DFT results

Compound  Symmetry  Case  Method  Remark  Heat of formation [eV atom⁻¹]
Sc₄Sb₃S  No. 65  -  hybrid DFT (HSE06)  -  -1.31
Mo4CoGaSe5S3  Cm  -  DFT (PBEsol)  -  -0.54
CaMgSn₂P₄O₁₆  No. 12  -  DFT (PBEsol)  -  -2.37
AuCuIn  No. 139  -  rMS-RPBEl  doubtful: it includes the strain energy of another functional's geometry  -0.15
In₃GaNAs₃  No. 8  -  PET-OMat-S (machine-learned potential)  -  -0.09
Ca3Au9Sn2  C2/m  -  r2SCAN+SOC  doubtful: it includes the strain energy of another functional's geometry  -0.52
HfTaSe₂Te₂  No. 12  nanosheet, 1 layer  HSE06+D3(BJ)  doubtful: it includes the strain energy of another functional's geometry  -0.70
Ga₅Al₃Se₅S₃  No. 156  -  rev-vdW-DF2  -  -0.70
CdHg₄SeS₄  No. 1  -  DFT (r2SCAN)  -  -0.32
CsAgS₃  No. 15  -  DFT (PBEsol)  -  -0.47
TaCrN  No. 157  -  hybrid DFT (HSE06)  doubtful: it includes the strain energy of another functional's geometry  -0.22
Cd6SSe4Te  C2  -  r2SCAN+SOC  doubtful: it includes the strain energy of another functional's geometry  -0.73